Within PBEsol+SOC, a neutral missing Mo atom in LaMo₂O₈Rb in P4/nnc (supercell of 24 atoms) is found to have a total magnetic moment per cell of 1.995 μ_B, a highest spin moment of any atom of 0.394 μ_B and a maximum on-site orbital magnetic moment (absolute value) of 0.001 μ_B.